DFT results

RhAl (Pm-3m, cubic), iodine in an interstitial position (I_i), ground-state configuration, 2 Al and 4 Rh around I, matrix Al forced out of lattice positions; r2SCAN; nearest I–Al separation 2.31 Å; nearest I–Rh separation 2.41 Å; off-centre distance of iodine from the closest ideal aluminum site (vacated) 1.52 Å